native copper oxide modeled as Cu2O(100) with 5.6 bridging OH nm⁻², reaction Hf(NO3)4 → Hf(NO3)3* + NO3*, 1.43 nm² supercell / rev-vdW-DF2//r2SCAN+rVV10 (remark: not checked against measurements) / ΔE_rxn (separated reactants → adsorbed products, surface annealed) -1.22 eV